Q: What does r2SCAN give for trigonal scandium nitride Sc7N [No. 164] (remark: the magnetic order is undecided)?
A: The highest magnetic moment on any atom is 0.56 μ_B, the magnetic polarization J is 0.23 T, the absolute spin polarisation at the Fermi level is 21 % and the lowest energy among non-FM spin configurations, referenced to FM is -1 meV per magnetic atom.

Task: estimate the r2SCAN result for Y5Fe2Ni [P3m1].
Answer: formation enthalpy 0.0 eV per atom

Q: What does r2SCAN+rVV10 give for YMg3AsP2 [P63mc]?
A: The volume is 23 A^3/atom.

Task: estimate the r2SCAN result for orthorhombic Al5InFe6Ba6Li12As16P2 [No. 25].
Answer: density ρ 4.65 g/cm^3, signed distance to the hull of all other phases (positive above) 16 meV atom⁻¹, E_coh per atom 3.59 eV per atom and electronic density of states at the Fermi level N(E_F) 0.02 per eV per atom

Measurements on SrO (rock-salt, Fm-3m) find an electronic permittivity of 3.45.
Task: estimate the r2SCAN result for cubic SrO (strontium monoxide) [No. 205].
Answer: high-frequency dielectric constant ε_∞ (r2SCAN) 3.42

Task: estimate the r2SCAN+rVV10 result for the (100) surface of NH4CuF3 [Fdd2].
Answer: surface formation energy 0.4 J/m²

Task: estimate the r2SCAN result for Fe3Cu5 [P4/mmm] (remark: the magnetic order is undecided).
Answer: net magnetization 1.1 μB per atom

Task: estimate the r2SCAN+rVV10 result for Mo7Se20 [P3].
Answer: density ρ 5.45 g/cm^3 and E_coh per atom 4.10 eV per atom

Q: What does r2SCAN+rVV10 give for monoclinic CuCF6 [No. 4]?
A: The volume is 12 A^3/atom.

Q: What does r2SCAN+rVV10 give for triclinic samarium bismuth molybdenum oxide SmBiMoO5 [No. 2]?
A: The volume is 15 A^3/atom.

Q: What does r2SCAN give for orthorhombic Th-Zr-Pt compound ThZr3Pt4 [No. 25]?
A: The net magnetization is 0.0 μB per atom.

Task: estimate the the learned potential PET-OMATPES, at its own relaxed structure and not DFT's result for hexagonal manganese zinc germanide MnZnGe [No. 194].
Answer: mean atomic volume of the MLFF-optimized structure 15.31 A^3/atom, formation energy from a machine learning potential at its own optimized geometries 0.006 eV per atom and energy relative to competing phases from a machine-learning potential at its own optimized geometries 175 meV atom⁻¹

Task: estimate the HSE06 result for Sr2Sc2O5 [C2/m].
Answer: calculated VBM–CBM gap 5.3 eV

Task: estimate the the learned potential PET-OMATPES, at its own relaxed structure and not DFT's result for V3Sb4 [C2/m].
Answer: mean atomic volume of the MLFF-optimized structure 21.11 A^3/atom, formation energy from a machine learning potential at its own optimized geometries -0.054 eV per atom and energy relative to competing phases from a machine-learning potential at its own optimized geometries 129 meV atom⁻¹

Q: What does r2SCAN give for monoclinic barium nickel telluride BaNiTe3 [No. 11]?
A: The net magnetization is 0.0 μB per atom.

Task: estimate the r2SCAN+rVV10 result for orthorhombic yttrium vanadium telluride Y2VTe5 [No. 57].
Answer: density ρ 6.23 g/cm^3, signed distance to the hull of all other phases (positive above) 79 meV atom⁻¹, E_coh per atom 4.45 eV per atom and electronic density of states at the Fermi level N(E_F) 0.26 per eV per atom

Task: estimate the r2SCAN+rVV10 result for IrSbTe4 [P-1].
Answer: volume 29 A^3/atom

Task: estimate the r2SCAN result for orthorhombic cesium iron molybdenum oxide CsFeMoO5 [No. 63].
Answer: formation enthalpy -1.9 eV per atom

Task: estimate the r2SCAN+rVV10 result for rhombohedral Ga3In5Tl3AuCs8 [No. 161].
Answer: bulk modulus 14 GPa

Q: What does a learned potential, harmonic, on a structure that the potential relaxed and DFT didn't give for monoclinic rubidium iron gallium oxide Rb3Fe2GaO6 [No. 4]?
A: The wavenumber of the lowest-lying q = 0 optical phonon computed with an ML potential (negative for an unstable mode) is 37 cm-1, the ML-potential frequency of the top Gamma-point phonon excluding the LO shift is 824 cm-1, the phonon ω_min over cell-doubling q (ML potential, < 0 if imaginary) is 11 cm-1, the frequency of the most unstable phonon mode with a machine-learned interatomic potential (negative, or 0 if all modes are stable) is 0 cm-1, the phonon ω_max (MLIP) is 826 cm-1 and the average phonon frequency from a machine-learning interatomic potential is 286 cm-1.

In experiments on SiO (amorphous), the formation enthalpy is -445.6 kJ/mol (298 K).
Task: estimate the r2SCAN result for SiO [C2].
Answer: formation enthalpy -2.2 eV per atom

Task: estimate the r2SCAN+rVV10 result for orthorhombic Mn-Ni compound MnNi2 [No. 71].
Answer: formation enthalpy -0.1 eV per atom

Q: What does r2SCAN+U give for CuTiO2 [P-1]?
A: The density ρ is 5.20 g/cm^3 and the signed distance to the hull of all other phases (positive above) is 149 meV atom⁻¹.

Q: What does r2SCAN give for monoclinic copper titanium tantalum oxide Cu3Ti2TaO8 [No. 10]?
A: The formation enthalpy is -2.3 eV per atom.

Q: What does r2SCAN+rVV10 give for monoclinic HfLaSbO5 [No. 14]?
A: The volume is 14 A^3/atom.

Task: estimate the r2SCAN result for trigonal K-Ti-Cd compound KTiCd5 [No. 156].
Answer: net magnetization 0.0 μB per atom

Task: estimate the r2SCAN result for monoclinic Ho-Ni-Pb compound HoNiPb5 [No. 12].
Answer: volume 27 A^3/atom

Q: What does r2SCAN+rVV10 give for monoclinic niobium phosphide Nb3P4 [No. 8]?
A: The density ρ is 5.99 g/cm^3, the signed distance to the hull of all other phases (positive above) is 11 meV atom⁻¹, the E_coh per atom is 5.90 eV per atom and the electronic density of states at the Fermi level N(E_F) is 0.15 per eV per atom.

Q: What does HSE06 give for tetragonal cesium lithium arsenide CsLi2As [No. 141]?
A: The calculated VBM–CBM gap is 1.2 eV.

Q: What does r2SCAN+U give for the (10-17) facet of rhombohedral manganese molybdenum oxide Mn3MoO6 [No. 146]?
A: The surface formation energy is 0.9 J/m².

Q: What does r2SCAN give for monoclinic copper indium tungsten oxide CuIn2WO4 [No. 10]?
A: The density ρ is 7.67 g/cm^3, the signed distance to the hull of all other phases (positive above) is 173 meV atom⁻¹, the E_coh per atom is 4.91 eV per atom and the electronic density of states at the Fermi level N(E_F) is 0.06 per eV per atom.

Task: estimate the r2SCAN result for the (111) facet of cubic Hf-Zn compound HfZn [No. 221].
Answer: surface formation energy 2.1 J/m²